Calculated properties

* Mg1 Pb1 S3 Se1 Sn2 (space group Pm): PET-OMAD-S (machine-learned potential) enthalpy of formation -0.66 eV atom⁻¹
* RbK3Na2As2 (space group P3m1), -3% uniaxial strain along [11-20]: r²SCAN average volume per atom 32.8 Å³ per atom
* ordered Mg0.8Zn0.2Se (space group R3m): PBEsol Debye temperature ΘD from the average sound velocity 242.9 K
* cubic cadmium peroxide (space group Pa-3): PET-OMAD-S (machine-learned potential) average volume per atom 12.5 Å³ per atom
* RuIr2Ag (space group P3m1): r²SCAN density of states within about 0.2 eV of the Fermi energy 1.124 states/eV per atom, Fermi velocity averaged over the Fermi surface 3.519 10⁵ m/s
* ordered Rb0.5K0.5AuSe (space group P-3m1), lattice parameters set to RbKAg2Se2 values: LDA computed energy gap 0.00 eV
* Ga3 Mg2 Ru1 (space group R-3m), biaxially strained by -1% in the (0001) plane: r²SCAN strain perpendicular to the (0001) plane 0.542 %
* In2 Mn1 S2 Se2 (space group P1), lattice parameters set to MnGa2S2Se2 values: r²SCAN (remark: without LO-TO splitting) highest-frequency Γ mode without LO–TO splitting 343 cm^-1
* Bi1 Ca1 Cd1 (space group I4/mmm): PET-OMAD-S (machine-learned potential) wavenumber of the lowest-lying optical phonon at the Brillouin zone centre (negative if imaginary) 34.18 cm^-1
* S6 Ti1 Zr2 (space group C2/m): PBEsol computed energy gap 0.43 eV
* Ag2 Cd1 Ce1 (space group Fm-3m): SevenNet-0 (machine-learned potential) average volume per atom 22.8 Å³ per atom
* Ba2 Nb1 O6 Sb1 (space group C2/m): PBEsol (remark: doubtful) mean high-frequency relative permittivity 6.838, mean long-wavelength refractive index 2.615